Simulation summary

[HSE06 (relaxed in HSE06)] V_O in a-InGaZnO4 (cooling rate 270 K/ps), EF at the CBM, referenced to ½O2 (remark: a learned potential made the glass; not checked against measurements): standard deviation over samples of the formation energy at the most stable site (charge +2) = 0.25 eV, standard deviation over samples of the formation energy at the most stable site (charge 0) = 0.21 eV
[HISS] an O vacancy in amorphous In-Ga-Zn oxide (In:Ga:Zn = 1:3:6), Fermi level at the conduction band minimum, against ½O2 (remark: a learned potential made the glass; not checked against measurements): standard deviation over samples of the formation energy at the most stable site (charge +2) = 0.28 eV, standard deviation over samples of the formation energy at the most stable site (charge 0) = 0.20 eV
[HISS] interstitial H in non-crystalline In-Zn oxide of metal ratio In:Zn = 1:1, EF at the CBM, referenced to ½H2 (remark: a learned potential made the glass; not checked against measurements): standard deviation over samples of the formation energy at the most stable site (charge +1) = 0.15 eV, standard deviation over samples of the formation energy at the most stable site (charge -1, counting only the hydride at -1) = 0.18 eV